compound; space group; system; method; remark; result
MgCd2O3; P-3m1; +0.75% biaxial strain in the (0001) plane; r2SCAN; -; theoretical minimum vertical band gap 1.194 eV
InGa2PAs2; #8; -; PBEsol; -; "minimum optical phonon frequency ω_min at the Γ point (imaginary modes negative) 60.23 cm^-1; mean κ_lat (T = 300 K) 18.58 W m⁻¹ K⁻¹; Tr(κ_L)/3 at room temperature with zero isotopic mass variance 18.72 W m⁻¹ K⁻¹"
NbW3; Immm; -; HSE06; doubtful: it includes the strain energy of another functional's geometry; ΔE_f -0.1 eV/atom
ordered SrBr0.5Cl1.5; #115; -; PBEsol; -; mean atomic volume 29 Å3/atom